RbAlS3 (space group Cc, No. 9) by the Bethe-Salpeter equation (on r2SCAN's bands) => BSE-calculated electron–hole binding energy of the lowest-lying spin-singlet exciton 1.816 eV, E(first non-dark singlet) − E(S1) 0.000 meV, exciton singlet–triplet splitting 651.8 meV
BeCdSn2P4 (space group I-4, No. 82) by evGW0 from r2SCAN => evGW0 direct band gap 1.72 eV